DFT results

OH-terminated α-cristobalite SiO2(101) with 4.9 single Si-OH groups per nm², band of the O-H stretch of hydrogen-bonded OH bonded to Si (the highest in wavenumber of 3 such; one mode per cell) at the reacting site after the step O-SiMe3* + Sn(NMe2)4 → O-Sn(NMe2)3* + SiMe3(NMe2) (earlier: SiMe3(NMe2) binds at O-H and loses NMe2 as HNMe2), cell area 1.6 nm²
functional: rev-vdW-DF2
remark: the product may have lower forms
mean internuclear distance r of the bonds taking part in the stretch: 0.988 Å